First-principles data

- MgAgInSe3 (Cm, monoclinic): DFT (PBEsol) formation energy -0.6 eV/atom
- LiP (lithium monophosphide) (P21/c, monoclinic), (010) face, slab thickness = 4.9 Å: r2SCAN meta-GGA mean distance to the nearest neighbour 2.287 Å, distance between the film's outermost nuclei 3.573 Å, shortest distance between two atoms 2.082 Å